Calculated properties

Formula  Space group  Case  Method  Remark  Result  experimental value
hexagonal YGe2  P6/mmm  -  r²SCAN  -  ρ 6.029 g/cc; average nearest-neighbor distance 2.742 Å; lattice parameter a 4.363 Å; c lattice constant 3.912 Å; mean distance d_avg of the 3 nearest atoms from the Ge site 2.519 Å  a = 3.935, c = 4.139 Å (AlB2 type)
rhombohedral Cu6Se  R-3m  in the Pd6Se lattice  GGA-PBEsol  -  electronic density of states near the Fermi level (within about 0.2 eV) 0.258 states/eV per atom  -
rhombohedral InScZnO4  R3m  +2% isotropic strain within the (0001) plane  GGA-PBEsol  -  energy difference ΔE with respect to the unstrained lattice 8.820 meV per atom; mean in-plane stress (negative in compression) 5.815 GPa  -
Cs2PtSb2  Cmcm  -  revTPSS  doubtful  harmonic average of the effective mass of holes over crystal directions 1.122 m0  -
monoclinic TlCu3Se2  C2/m  -  MACE-MPA-0 (machine-learned potential)  -  E_f -0.20 eV per atom  -
monoclinic Pd2NiSi4  C2/m  uniaxial [100] strain of +1.6%  r²SCAN  -  longest Si–X distance (X = first-shell neighbor) 2.529 Å; mean transverse strain ε_trans -0.613 %  -
tetragonal MnAl3  P42/mnm  +0.8% isotropic strain within the (001) plane  MN15-L  -  net magnetization 0.47 μB per atom  -
cubic ScN  -  +1.5% isotropic strain within the (110) plane  OFR2  -  energy difference ΔE with respect to the unstrained lattice 7.151 meV per atom; mean in-plane stress (negative in compression) 7.073 GPa  -
monoclinic Li4CrFe3O8  P2/m  -2.4% isotropic strain within the (001) plane  r²SCAN  -  net magnetization 1.12 μB per atom  -
cubic BaSnF6  Fm-3m  +1.6% isotropic strain within the (111) plane  PET-MAD-S 1.6+D3(BJ) (machine-learned potential)  -  cell volume per atom 23.9 Å^3/atom  -
trigonal CdZn2SeTe2  P3m1  uniaxial [11-20] strain of +0.75%  WC  -  theoretical smallest direct gap 0.230 eV  -
rhombohedral Sc2AsSb  R-3m  P2/m configuration, 50% heteroatomic pairs  r²SCAN  -  electronic density of states near the Fermi level (within about 0.4 eV) 0.166 states/eV per atom; energy difference ΔE with respect to the R-3m ordered configuration -0.002 meV per atom  -
trigonal Zr2PtS2Se4  P3m1  -  HSE06+D3(BJ)  -  theoretical smallest direct gap 1.290 eV  -
tetragonal Al5SiTe4  I4/m  in the Sc5SiTe4 lattice  vdW-DF3-opt1  -  electronic density of states near the Fermi level (within about 0.2 eV) 0.299 states/eV per atom  -
monoclinic Rh10TiGe5  Pm  -  HSE  -  electronic density of states near the Fermi level (within about 0.4 eV) 0.335 states/eV per atom  -
rhombohedral Y3SbO6  R-3  -  M06-SX  -  theoretical electronic band gap 3.32 eV  -
tetragonal MnNi5P  P4/mmm  -  WC  doubtful: it includes the strain energy of another functional's geometry  E_f -0.30 eV per atom  -
orthorhombic Pb5STe2Se2  Imm2  uniaxial [010] strain of +1.5%  B1WC  -  theoretical smallest direct gap 1.002 eV  -
Ti2CrIr2CuGa2  P-4m2  +1% uniaxial strain along [100]  r²SCAN  -  electronic density of states near the Fermi level (within about 0.2 eV) 0.414 states/eV per atom; spin polarization near E_F -24.69 %; maximum spin magnetic moment on a single atom 2.046 Bohr magnetons  -
orthorhombic Co4SSe3  Pmn21  -  PET-OMat-S (machine-learned potential)  -  cell volume per atom 15.9 Å^3/atom  -
LiCrS2  C2/m  at 6 GPa  AM05  -  net magnetization 0.00 μB per atom  -
triclinic C8H6N2O2S4  P-1  external pressure of 6 GPa  HSEsol  -  theoretical smallest direct gap 1.302 eV; harmonic average of the effective mass of holes over crystal directions 0.405 m0  -
triclinic PbAs2O2F8  P-1  -  rev-vdW-DF2  -  average electron effective mass 1.15 m0  -
tetragonal Pb5SSe3Te  I4mm  -  GGA-PBEsol  doubtful: the gap is so narrow that the bands may be inverted  harmonic average of the effective mass of holes over crystal directions 0.166 m0  -